Simulation summary

When RuCoZr2Si2 in C2/m, #12 is calculated with HSE06, the average volume per atom is 15 Å^3/atom. When Ir2Cr in I4/mmm, #139 is calculated with PBEsol+DMFT, the largest screened d-shell local moment in the paramagnetic phase is 0.388 Bohr magnetons, the maximum equal-time d-shell moment is 2.034 Bohr magnetons and the quasiparticle mass enhancement 1/Z is 1.217. When Pd2USi2 in I4/mmm, #139 (+1.2% biaxial strain in the (001) plane) is calculated with PBEsol, the theoretical electronic band gap is 0.0 eV. Experiment gives unstrained Pd2USi2 (ThCr2Si2 type, I4/mmm) a band gap of 0 eV (a metal, no gap). We ran r²SCAN on Pd3Co5 in R3m, #160 (no spin) and found that its density of states within about 0.2 eV of the Fermi energy is 2.305 states/eV per atom and its ΔE vs. the FM-initialized calculation is 699.0 meV per Co atom. When WTa3Se8 in R-3m, #166 is calculated with HSE06 (remark: doubtful: it includes the strain energy of another functional's geometry), the formation enthalpy is -0.7 eV atom⁻¹. We ran r2SCAN0 on AgLa5S8 in I-4, #82 and found that its theoretical lowest direct bandgap is 3.758 eV. We ran r2SCAN+D3(BJ) on C2H6Cd in P2_1/c, #14 and found that its average volume per atom is 10 Å^3/atom. When Ni5Zn in P6/mmm, #191 is calculated with MS-B86bl (remark: doubtful: it includes the strain energy of another functional's geometry), the total-energy difference E − E_Cmmm is 259.7 meV/atom. We ran PET-OMat-S (machine-learned potential) on cobalt phosphoselenide in P2_1/c, #14 (+2.4% biaxial strain in the (100) plane) and found that its energy difference ΔE with respect to the unstrained lattice is 16.94 meV/atom and its average in-plane stress (tensile positive) is 7.081 GPa. When BiY2O2 in I4/mmm, #139 (+2.4% uniaxial strain along [100]) is calculated with SCAN, the theoretical electronic band gap is 0.0 eV. As measured, unstrained BiY2O2 (I4/mmm) has a band gap of 0 eV (a metal, no gap). When Hf2TiVO8 in C2/m is calculated with HSE06, the largest atomic spin magnetic moment is 0.998 Bohr magnetons. We ran PBEsol+SOC on BiUTe in P4/nmm, #129 (+2% biaxial strain in the (001) plane) and found that its density of states within about 0.2 eV of the Fermi energy is 1.839 states/eV per atom, its largest atomic spin magnetic moment is 2.099 Bohr magnetons and its maximum magnitude of the site-projected orbital moment is 3.336 Bohr magnetons. When Hf4BN3 in Pm-3m, #221 is calculated with r²SCAN, the density of states within about 0.2 eV of the Fermi energy is 0.262 states/eV per atom, the shear modulus (VRH average) is 183.4 GPa, the E_VRH is 444.8 GPa, the c11 is 543.8 GPa, the c12 is 115.2 GPa and the c44 is 165.2 GPa. When Na2CN2 in C2/m is calculated with PBEsol, the directionally averaged hole effective mass (harmonic mean) is 2.402 m0. We ran PBEsol on cesium hexafluorobromate in R-3m, #166 (remark: doubtful) and found that its length of lattice vector c is 15.71 Å. When MgAlInS2Te2 in C2 is calculated with PET-MAD-S 1.6 (machine-learned potential), the shear modulus (VRH average) is 17.24 GPa, the E_VRH is 44.00 GPa, the VRH Poisson's ratio is 0.276, the aggregate compressional wave velocity VP is 3.756 km/s, the speed of sound (shear waves, polycrystal) is 2.089 km/s and the ΘD (elastic) is 225.1 K. When ordered WS0.75Se1.25 in Pm, #6 (+0.8% biaxial strain in the (001) plane) is calculated with PET-MAD-S 1.6+D3(BJ) (machine-learned potential), the energy difference ΔE with respect to the unstrained lattice is 2.071 meV/atom and the average in-plane stress (tensile positive) is 2.084 GPa. We ran PET-MAD-S 1.6+D3(BJ) (machine-learned potential) on FrK2AgAu2As2 in C2/m and found that its shear modulus (VRH average) is 12.83 GPa, its E_VRH is 33.11 GPa, its VRH Poisson's ratio is 0.290, its aggregate compressional wave velocity VP is 2.518 km/s, its speed of sound (shear waves, polycrystal) is 1.368 km/s and its ΘD (elastic) is 148.2 K. We ran r²SCAN on V2NiGe2 in C2/m, #12 (remark: doubtful: the average over energy may be far from the value at the Fermi level itself, and can even change the other way) and found that its density of states within about 0.2 eV of the Fermi energy is 0.657 states/eV per atom. We ran LDA on InWOCl4 in C2/m, #12 (remark: doubtful: the average over energy may be far from the value at the Fermi level itself, and can even change the other way) and found that its density of states within about 0.2 eV of the Fermi energy is 0.655 states/eV per atom. When TiSiC2 in P-4m2 is calculated with PET-MAD-S 1.6 (machine-learned potential), the lowest ω_opt(Γ) (< 0 if imaginary) is 294.2 cm⁻¹. We ran PBEsol on Fe5Ta4Ti in P4/mmm, #123 (-2.4% biaxial strain in the (001) plane) and found that its largest atomic spin magnetic moment is 1.030 Bohr magnetons and its average in-plane stress (tensile positive) is -7.654 GPa. We ran r2SCAN+rVV10 on MnCr2Co5 in Cmmm and found that its density of states within about 0.2 eV of the Fermi energy is 0.953 states/eV per atom. When Hf2Co4MgZn in Amm2 is calculated with PBEsol, the average volume per atom is 13 Å^3/atom.